DFT results

Crystal & Space group & Case & Theory & Remark & Result \\
\hline
HfN2Ti & P4/mmm, no. 123 & - & WC & - & density of states within about 0.4 eV of the Fermi energy 0.389 states/eV per atom \\
Ba2NbO6Ti & P4/mmm, no. 123 & Cs(Ba) defect, 1-in-6 replacement & DFT-PBE & - & density of states within about 0.4 eV of the Fermi energy 0.176 states/eV per atom \\
Al6LuTh & P-6m2, no. 187 & C(i)[0] defect, 24-atom host supercell & DFT-r2SCAN & - & density of states within about 0.4 eV of the Fermi energy 0.388 states/eV per atom \\
CdCuO2 & P3m1, no. 156 & Fe(Cu) defect (site 2 of 2), 12.5% Fe-doped & DFT-PBEsol & - & density of states within about 0.4 eV of the Fermi energy 0.542 states/eV per atom; largest atomic spin magnetic moment 3.188 Bohr magnetons \\
NbSi4Ti & F222, no. 22 & V(Ti)[0] defect, 36-atom host supercell & DFT-PBE & - & density of states within about 0.4 eV of the Fermi energy 0.325 states/eV per atom \\
HfS2Se2W & P3m1, no. 156 & Sb(Hf) defect, 1-in-4 replacement & rev-vdW-DF2 & - & density of states within about 0.4 eV of the Fermi energy 0.211 states/eV per atom \\
AgAl3 & Pm-3m, no. 221 & - & WC & - & density of states within about 0.4 eV of the Fermi energy 0.394 states/eV per atom \\
N2TaW & Pmm2, no. 25 & F(N) defect (next to 4 Ta and 2 W), 12.5% F-doped & DFT-PBE & - & density of states within about 0.4 eV of the Fermi energy 0.384 states/eV per atom \\
Pd & Fm-3m & - & rev-vdW-DF2 & doubtful & density of states within about 0.4 eV of the Fermi energy 1.642 states/eV per atom \\
Ta2WC3 & P21/m & neutral W vacancy, 24-atom cell & DFT-PBEsol & - & density of states within about 0.4 eV of the Fermi energy 0.294 states/eV per atom \\
C15 Al2Ca & - & - & r2SCAN+rVV10 & - & density of states within about 0.4 eV of the Fermi energy 0.439 states/eV per atom \\
Sb2SrZn2 & P-3m1, no. 164 & - & DFT-r2SCAN & - & density of states within about 0.4 eV of the Fermi energy 0.032 states/eV per atom \\